DFT results

Task: estimate the harmonic transition-state theory on RPBE//rev-vdW-DF2 result for the reaction (CH3)3CNH2* → CH3C(CH2)(CH3)NH2* + H* on Mo(110) precovered with 1.8 CH2CHCHCH2 per nm² (1.12 nm² cell) (remark: the layer has a lower arrangement that the search missed; may be too fast, as any rise to the separated fragments isn't counted).
Answer: log10(k_f/s⁻¹) at 200 °C 4.1, log10(k_f/s⁻¹) at 300 °C 5.5 and log10(k_f/s⁻¹) at 400 °C 6.5

Q: What does harmonic transition-state theory on optB88-vdW//rev-vdW-DF2 give for the dissociation of adsorbed CH₃OH into adsorbed CH₃O and H on Ir(211) at an EtCp precoverage of 1.6 nm⁻² (1.82 nm² surface supercell) (remark: the same calculation in rev-vdW-DF2 missed its lab check on clean surfaces' barriers)?
A: The log10(k_f/s⁻¹) at 200 °C is 10.2, the log10(k_f/s⁻¹) at 300 °C is 10.7, the log10(k_f/s⁻¹) at 400 °C is 11.0 and the lg(k_rev/s⁻¹) at 300 °C, site-normalised, unit coverages is 3.2.

Task: estimate the harmonic transition-state theory on optB88-vdW//rev-vdW-DF2 result for the reaction MoO₂Br₂(a) + Si(a) → MoO₂Br(a) + SiBr(a) on Mo/Si-terminated (110) tetragonal MoSi₂ (remark: the same calculation in rev-vdW-DF2 missed its lab check on barriers).
Answer: log10 of the forward reaction rate per site in s⁻¹ at unit coverages and 200 °C 4.8, log10 of the forward reaction rate per site in s⁻¹ at unit coverages and 300 °C 6.3, log10 of the forward reaction rate per site in s⁻¹ at unit coverages and 400 °C 7.5 and lg(k_rev/s⁻¹) at 300 °C, site-normalised, unit coverages 9.7

Q: What does harmonic transition-state theory on rev-vdW-DF2 give for the reaction Ni(tmeda)Cl2* + H* → Ni(tmeda)Cl* + HCl* on Ni/Si-terminated NiSi(111) precovered with 2.6 H per nm² (1.54 nm² cell, tmeda: tetramethylethylenediamine) (remark: this method missed its lab check on clean surfaces' barriers; an adsorbed state may be short-lived; the layer rearranges into a higher form than its reference, and a lower one may exist; may be too fast, as any rise to the separated fragments isn't counted)?
A: The log10 of the forward reaction rate per site in s⁻¹ at unit coverages and 200 °C is 0.7, the log10 of the forward reaction rate per site in s⁻¹ at unit coverages and 300 °C is 2.9 and the log10 of the forward reaction rate per site in s⁻¹ at unit coverages and 400 °C is 4.5.

Task: estimate the harmonic transition-state theory on optB88-vdW//rev-vdW-DF2 result for the reaction SiH2Cl2* → SiHCl2* + H* on Si-terminated PtSi(011) (axes b < a < c) precovered with 15.8 Si per nm² (1.58 nm² cell) (remark: the same calculation in rev-vdW-DF2 missed its lab check on clean surfaces' barriers; the search may have missed a lower arrangement of the layer).
Answer: log10(k_f/s⁻¹) at 200 °C 4.8, log10(k_f/s⁻¹) at 300 °C 5.9, log10(k_f/s⁻¹) at 400 °C 6.7 and log10 of the reaction probability per gas-surface collision at 300 °C -5.6

Q: What does harmonic transition-state theory on RPBE//rev-vdW-DF2 give for the reaction SiH3SiH2* → SiH3* + SiH2* on Si-terminated Mo3Si(110) precovered with 4.4 Cl per nm² (1.35 nm² cell) (remark: the layer rearranges into a higher form than its reference, and a lower one may exist; an adsorbate has partly split; an adsorbed state may be short-lived)?
A: The log10(k_f/s⁻¹) at 200 °C is 9.3, the log10(k_f/s⁻¹) at 300 °C is 9.9 and the log10(k_f/s⁻¹) at 400 °C is 10.4.

Q: What does harmonic transition-state theory on r2SCAN+rVV10//rev-vdW-DF2 give for the reaction Rh(acac)(cod)* → Rh(cod)* + acac* on Rh(211) precovered with 7.3 CO per nm² (1.78 nm² cell, acac: acetylacetonate, cod: 1,5-cyclooctadiene) (remark: the same calculation in rev-vdW-DF2 missed its lab check on clean surfaces' barriers; no saddle, and the path may rise further; the slab's lower magnetic state isn't used; may be too fast, as any rise to the separated fragments isn't counted)?
A: The log10(k_f/s⁻¹) at 200 °C is 6.7, the log10(k_f/s⁻¹) at 300 °C is 7.7, the log10(k_f/s⁻¹) at 400 °C is 8.5 and the log10(reaction probability per collision from the gas) at 300 °C, site blocking by the layer ignored is 0.0.

Q: What does harmonic transition-state theory on r2SCAN+rVV10//rev-vdW-DF2 give for the reaction Al(CH3)3* → Al(CH3)2* + CH3* on Al-terminated RuAl(100) precovered with 3.1 (Cp) per nm² (1.61 nm² surface supercell) (remark: the same calculation in rev-vdW-DF2 missed its lab check on clean surfaces' barriers; the barrier may be far too high, as the path may not begin at the reactant's lowest pose)?
A: The log10(k_f/s⁻¹) at 200 °C is -8.6, the log10(k_f/s⁻¹) at 300 °C is -5.4, the log10(k_f/s⁻¹) at 400 °C is -3.1 and the log10(reaction probability per collision from the gas) at 300 °C, site blocking by the layer ignored is -16.7.

Task: estimate the harmonic transition-state theory on rev-vdW-DF2 result for the reaction AlH3(N(CH3)3)* → AlH2(N(CH3)3)* + H* on Al-terminated Al3Ti(110) precovered with 7.1 Br per nm² (1.4 nm² surface supercell) (remark: this method missed its lab check on clean surfaces' barriers; the surface itself rearranges; an adsorbed state may be short-lived; the layer has a lower arrangement that the search missed; the layer rearranges into a higher form than its reference, and a lower one may exist; the search may have missed a lower arrangement of the layer; may include a further rebuilding of the surface; may be too fast, as any rise to the separated fragments isn't counted).
Answer: log10(k_f/s⁻¹) at 200 °C 7.4, log10(k_f/s⁻¹) at 300 °C 8.4 and log10(k_f/s⁻¹) at 400 °C 9.1

Q: What does harmonic transition-state theory on r2SCAN+rVV10//rev-vdW-DF2 give for the reaction HfCpNCl2* → HfCpNCl* + Cl* on Hf/N-terminated HfN(100) (remark: the same calculation in rev-vdW-DF2 missed its lab check on barriers)?
A: The log10(k_f/s⁻¹) at 200 °C is 11.4, the log10(k_f/s⁻¹) at 300 °C is 11.6, the log10(k_f/s⁻¹) at 400 °C is 11.7 and the lg(k_rev/s⁻¹) at 300 °C, site-normalised, unit coverages is 8.5.

Q: What does harmonic transition-state theory on rev-vdW-DF2 give for the reaction CH3OH* → CH3* + OH* on Ru(0001) precovered with 3.1 Me-amd per nm² (1.59 nm² cell, Me-amd: N,N'-dimethylacetamidinate) (remark: this method missed its lab check on clean surfaces' barriers; the barrier may be too low, as DFT didn't follow the whole path)?
A: The log10(k_f/s⁻¹) at 200 °C is -3.2, the log10(k_f/s⁻¹) at 300 °C is -0.6, the log10(k_f/s⁻¹) at 400 °C is 1.3, the lg(k_rev/s⁻¹) at 300 °C, site-normalised, unit coverages is -6.1 and the log10(reaction probability per collision from the gas) at 300 °C, site blocking by the layer ignored is -13.6.

Q: What does harmonic transition-state theory on RPBE//rev-vdW-DF2 give for the reaction Hf(MeCp)2* + H* → Hf(MeCp)* + MeCpH* on Si-terminated HfSi(210) (axes b < c < a) (MeCpH: 1-methylcyclopentadiene) (remark: a lower minimum lies just before the saddle; only an estimate, as no saddle converged)?
A: The log10 of the forward reaction rate per site in s⁻¹ at unit coverages and 200 °C is 9.5, the log10 of the forward reaction rate per site in s⁻¹ at unit coverages and 300 °C is 10.1 and the log10 of the forward reaction rate per site in s⁻¹ at unit coverages and 400 °C is 10.6.

Task: estimate the harmonic transition-state theory on optB88-vdW//rev-vdW-DF2 result for the TaN(101̄1) surface reaction Ta(CH₃O)₄(NH₂)* → Ta(CH₃O)₄(NH)* + H* (ε phase, N-terminated slab) (remark: the same calculation in rev-vdW-DF2 missed its lab check on barriers; a bond is so stretched that an adsorbate may be little more than its pieces).
Answer: log10(k_f/s⁻¹) at 200 °C 3.3, log10(k_f/s⁻¹) at 300 °C 5.1 and log10(k_f/s⁻¹) at 400 °C 6.4

Q: What does harmonic transition-state theory on optB88-vdW//rev-vdW-DF2 give for the reaction Al(N(CH3)2)2(Me-amd)* → Al(N(CH3)2)(Me-amd)* + N(CH3)2* on Al-terminated Ni2Al3(10-11) (Me-amd: N,N'-dimethylacetamidinate) (remark: the same calculation in rev-vdW-DF2 missed its lab check on barriers; the barrier may be far too high, as the path may not begin at the reactant's lowest pose)?
A: The log10(k_f/s⁻¹) at 200 °C is 5.2, the log10(k_f/s⁻¹) at 300 °C is 7.0, the log10(k_f/s⁻¹) at 400 °C is 8.3, the lg(k_rev/s⁻¹) at 300 °C, site-normalised, unit coverages is 2.8 and the log10 of the reaction probability per gas-surface collision at 300 °C is 0.0.

Q: What does harmonic transition-state theory on optB88-vdW//rev-vdW-DF2 give for CH₃N(CH₃)CH₂CH₂NCH₂(ads) → CH₃N(CH₃)CH₂CH₂N(ads) + CH₂(ads) on mixed-terminated (Co/Si) CoSi₂(110) (remark: the same calculation in rev-vdW-DF2 missed its lab check on barriers)?
A: The log10(k_f/s⁻¹) at 200 °C is 4.6, the log10(k_f/s⁻¹) at 300 °C is 6.1, the log10(k_f/s⁻¹) at 400 °C is 7.2, the lg(k_rev/s⁻¹) at 300 °C, site-normalised, unit coverages is -2.3 and the log10 of the reaction probability per gas-surface collision at 300 °C is 0.0.

Q: What does harmonic transition-state theory on RPBE//rev-vdW-DF2 give for the reaction NH* + O* → OH* + N* on Al-terminated NiAl(100)?
A: The log10 of the forward reaction rate per site in s⁻¹ at unit coverages and 200 °C is -0.6, the log10 of the forward reaction rate per site in s⁻¹ at unit coverages and 300 °C is 1.7, the log10 of the forward reaction rate per site in s⁻¹ at unit coverages and 400 °C is 3.3 and the lg(k_rev/s⁻¹) at 300 °C, site-normalised, unit coverages is 3.7.

Task: estimate the harmonic transition-state theory on RPBE//rev-vdW-DF2 result for the reaction AlCpCl2* → AlCl2* + (Cp)* on Al/Cu-terminated θ-CuAl2(101).
Answer: log10(k_f/s⁻¹) at 200 °C 6.9, log10(k_f/s⁻¹) at 300 °C 7.9, log10(k_f/s⁻¹) at 400 °C 8.7, lg(k_rev/s⁻¹) at 300 °C, site-normalised, unit coverages 8.8 and log10 of the reaction probability per gas-surface collision at 300 °C -5.8

Q: What does harmonic transition-state theory on r2SCAN+rVV10//rev-vdW-DF2 give for the reaction cyclo[C(CH2)CCHCHCH]* → cyclo[CCCHCHCH]* + CH2* on Si-terminated ZrSi2(021) (axes c < a < b) (remark: the same calculation in rev-vdW-DF2 missed its lab check on barriers; the barrier may be far too high, as the path may not begin at the reactant's lowest pose)?
A: The log10(k_f/s⁻¹) at 200 °C is -1.1, the log10(k_f/s⁻¹) at 300 °C is 1.5, the log10(k_f/s⁻¹) at 400 °C is 3.4 and the lg(k_rev/s⁻¹) at 300 °C, site-normalised, unit coverages is 1.1.

Q: What does harmonic transition-state theory on rev-vdW-DF2 give for the reaction Co(Me-amd)2* → Co(CH3NC(CH3)NCH2)(Me-amd)* + H* on Co/Si-terminated CoSi(100) precovered with 2.6 N(CH3)2 per nm² (1.56 nm² cell, Me-amd: N,N'-dimethylacetamidinate) (remark: this method missed its lab check on clean surfaces' barriers; may be too fast, as any rise to the separated fragments isn't counted)?
A: The log10(k_f/s⁻¹) at 200 °C is 4.3, the log10(k_f/s⁻¹) at 300 °C is 6.0, the log10(k_f/s⁻¹) at 400 °C is 7.1 and the log10(reaction probability per collision from the gas) at 300 °C, site blocking by the layer ignored is 0.0.

Task: estimate the harmonic transition-state theory on RPBE//rev-vdW-DF2 result for surface reaction Zr(CH₃)F₃* → ZrF₃* + CH₃* over Al-terminated D0_23-ZrAl₃(110).
Answer: log10(k_f/s⁻¹) at 200 °C 6.8, log10(k_f/s⁻¹) at 300 °C 8.0, log10(k_f/s⁻¹) at 400 °C 8.9 and lg(k_rev/s⁻¹) at 300 °C, site-normalised, unit coverages 8.9

Q: What does harmonic transition-state theory on optB88-vdW//rev-vdW-DF2 give for the PtF₆ + Si → PtF₅ + SiF reaction with all species adsorbed on Pt(111) (remark: the same calculation in rev-vdW-DF2 missed its lab check on barriers; the saddle is only one stage's, and another may be higher; a lower minimum lies just before the saddle; DFT didn't follow the whole path)?
A: The log10 of the forward reaction rate per site in s⁻¹ at unit coverages and 200 °C is 13.0, the log10 of the forward reaction rate per site in s⁻¹ at unit coverages and 300 °C is 13.1 and the log10 of the forward reaction rate per site in s⁻¹ at unit coverages and 400 °C is 13.1.

Q: What does harmonic transition-state theory on optB88-vdW//rev-vdW-DF2 give for the reaction Cu(CF3C(O)CC(CF3)O)(vtms)* → Cu(vtms)* + CF3C(O)CC(CF3)O* on Al/Cu-terminated η2-CuAl(001) (axes b < c < a) (vtms: vinyltrimethylsilane, SiC5H12) (remark: the same calculation in rev-vdW-DF2 missed its lab check on barriers)?
A: The log10(k_f/s⁻¹) at 200 °C is 11.6, the log10(k_f/s⁻¹) at 300 °C is 11.8, the log10(k_f/s⁻¹) at 400 °C is 11.9 and the lg(k_rev/s⁻¹) at 300 °C, site-normalised, unit coverages is 5.3.

Task: estimate the harmonic transition-state theory on optB88-vdW//rev-vdW-DF2 result for the reaction Ti(N(CH3)2)3(Cp)* → Ti(N(CH3)2)3* + (Cp)* on Si-terminated C54-TiSi2(111) precovered with 13.2 H per nm² (1.82 nm² surface supercell) (remark: the same calculation in rev-vdW-DF2 missed its lab check on clean surfaces' barriers; the surface itself rearranges; the layer rearranges into a lower form than its reference; counts from the reactant's rearranged layer; the top may be too high, as its layer is in a higher form than the reactant's; the search may have missed a lower arrangement of the layer; may include a further rebuilding of the surface; may be too fast, as any rise to the separated fragments isn't counted).
Answer: log10(k_f/s⁻¹) at 200 °C -5.4, log10(k_f/s⁻¹) at 300 °C -2.1 and log10(k_f/s⁻¹) at 400 °C 0.1